DFT results

[HISS] NiSeS (space group P2₁3, #198), (001) surface plane, 5.7 Å film (remark: doubtful): electron affinity = 4.57 eV
[r2SCAN+rVV10] Cu₂HgIn₂S₅ (space group Cm, #8), (010) surface plane, 3.9 Å film: electron affinity = 4.03 eV
[HISS] AsSe₂, V_As⁰ in a sheet, 30-atom cell (remark: doubtful: the k-mesh, or the interpolation on it, may be too coarse): electron affinity = 5.48 eV
[r2SCAN+rVV10] MgMn₂F₆ (space group R3̄, #148), (0001) surface plane, 5.1 Å film: electron affinity = 2.74 eV
[HISS] K₂AgVS₄ (space group Fddd, #70), (010) surface plane, 16.1 Å film: electron affinity = 3.57 eV
[DFT (LDA)] CaYIr, (110)-oriented film, about 7 Å thick: electron affinity = 3.29 eV
[DFT (PBEsol)] CdTe (space group Pnma, #62), (001) surface plane, 15.3 Å film: electron affinity = 4.27 eV [measured: CdTe (cubic, F-43m): electron affinity 4.28 eV]
[mTASK] RbBr₂Cl (space group Cm, #8), (010) surface plane, 12.8 Å film: electron affinity = 3.77 eV
[r2SCAN+rVV10+SOC] In₂ZrSe₃ (space group P2₁/m, #11), free-standing 2D crystal, 2 layers: electron affinity = 4.08 eV
[MS0] K₂TiBr₄I₂ (space group C2/m, #12), (001) surface plane, 12.5 Å film: electron affinity = 4.42 eV
[DFT (r2SCAN)] InSnTe, free-standing 2D crystal: electron affinity = 4.37 eV
[DFT (PBEsol)] Ca₆SeTe₅ (space group C2/m, #12), (010) surface plane, 6.6 Å film: electron affinity = 3.06 eV